Computed values

r²SCAN ΔSCF on r²SCAN+rVV10 geometries run on am-Al2O3 with a surface F concentration of 7.2 at./nm², surface F atom (bonded to Al, and to Si of the adsorbate; 0.1 Å below the adsorbate-free surface's top heavy atom) beside reacted SiF4 (split into F3Si (on Al, F and O) and F (on Al)), coverage 0.90 per nm² (remark: its lab check passed, but had no case like this; one small patch, and a learned potential made the glass; the surface is metastable, as it has a lower form; other products may be lower) finished: binding energy E_b of the fluorine 1s level with respect to the vacuum level of the surface without adsorbates (calibrated to one measured line) = 693.20 eV
PBEsol ΔSCF on r²SCAN+rVV10 geometries run on adsorbate-free Ir(111), F atom (bonded to Ir of the surface) of adsorbed atomic F, coverage 0.98 per nm² (remark: its lab check passed, but had no case like this) finished: F 1s binding energy (referenced to the Fermi level, calibrated to one measured line) = 681.95 eV
r²SCAN ΔSCF on r²SCAN+rVV10 geometries run on adsorbate-free Cu(111), F atom (bonded to N; one of 2 alike) of intact adsorbed NF2, coverage 1.14 per nm² (remark: its lab check passed, but had no case like this) finished: F 1s binding energy (referenced to the Fermi level, calibrated to one measured line) = 684.44 eV
HSE06 ΔSCF on r²SCAN+rVV10 geometries run on pristine monoclinic HfO2(-111), F atom (bonded to 3 Hf of the surface) of reacted F2 (split into 2 × F (on Hf)), coverage 0.76 per nm² (remark: its lab check passed, but had no case like this; other products may be lower) finished: binding energy E_b of the fluorine 1s level with respect to the vacuum level of the surface without adsorbates (calibrated to one measured line) = 689.19 eV
RPBE ΔSCF on r²SCAN+rVV10 geometries run on clean (100)-oriented TiN surface, F atom (bonded to Mo; 2.7 Å above the adsorbate-free surface's top heavy atom) of intact adsorbed MoF6, coverage 0.86 per nm² (remark: its lab check passed, but had no case like this) finished: F 1s binding energy (referenced to the Fermi level, calibrated to one measured line) = 683.35 eV
RPBE ΔSCF on r²SCAN+rVV10 geometries run on Ru(0001) with one hcp-bound O atom per four top-layer Ru atoms (2×2 periodicity), F atom (in C4F5; bonded to C; F-C 1.31 Å) of reacted hexafluorobutadiene (split into F (on Ru) and C4F5 (on O and Ru)), coverage 0.99 per nm² (remark: its lab check passed, but had no case like this; other products may be lower) finished: F 1s binding energy (referenced to the Fermi level, calibrated to one measured line) = 686.69 eV
r²SCAN ΔSCF on r²SCAN+rVV10 geometries run on dried amorphous SiO2, with strained, exposed Si and 1.4 free OH per nm², F atom (bonded to Si of the surface; one of 2 alike) of reacted HfF4 (split into F2Hf (on O) and 2 × F (on Si)), coverage 0.69 per nm² (remark: its lab check passed, but had no case like this; one small patch, and a learned potential made the glass; the surface is metastable, as it has a lower form; other products may be lower) finished: binding energy E_b of the fluorine 1s level with respect to the vacuum level of the surface without adsorbates (calibrated to one measured line) = 692.37 eV
HSE06 ΔSCF on r²SCAN+rVV10 geometries run on bare Si(100), with buckled dimers (p(2×2)), F atom (bonded to Si of the surface; one of 3 alike) of reacted SF6 (split into F3S (on Si) and 3 × F (on Si)), coverage 0.85 per nm² (remark: its lab check passed, but had no case like this; other products may be lower) finished: binding energy E_b of the fluorine 1s level with respect to the vacuum level of the surface without adsorbates (calibrated to one measured line) = 690.37 eV
PBEsol ΔSCF on r²SCAN+rVV10 geometries run on Mo(110), with half a layer of O in threefold hollows (2×1), F atom (bonded to 3 Mo of the surface; one of 2 alike) of reacted F2 (split into 2 × F (on Mo)), coverage 0.89 per nm² (remark: its lab check passed, but had no case like this; other products may be lower) finished: F 1s binding energy (referenced to the Fermi level, calibrated to one measured line) = 684.48 eV
PBEsol ΔSCF on HSE06 geometries run on crystalline Si(001) with a nitrided SiO2 overlayer, added F atom (bonded to 1 Si at 1.64 Å; 1.5 Å into the Si from the interface) at a regular Si-Si bond with added 2 F (charge 0; 1.3 Å into the Si from the interface) in a stack (remark: atoms' shifts narrowly missed their lab check; one small model of the interface) finished: E_B(F 1s) relative to the Si VBM, calibrated with one experimental line = 685.61 eV
PBEsol ΔSCF on HSE06 geometries run on Si(001)–Si4O5N2 interface, added F atom (bonded to 1 Si at 1.58 Å; 2.9 Å into the amorphous Si4O5N2 from the interface) at a Si dangling bond (backed by two N and one O) with added F (charge 0; 2.4 Å into the amorphous Si4O5N2 from the interface) in a stack (remark: atoms' shifts narrowly missed their lab check; one small model of the interface) finished: E_B(F 1s) relative to the Si VBM, calibrated with one experimental line = 686.39 eV
RPBE ΔSCF on r²SCAN+rVV10 geometries run on adsorbate-free W(110), F atom (bonded to Hf, and to W of the surface; one of 3 alike) of intact adsorbed HfF4, coverage 0.88 per nm² (remark: its lab check passed, but had no case like this) finished: F 1s binding energy (referenced to the Fermi level, calibrated to one measured line) = 684.80 eV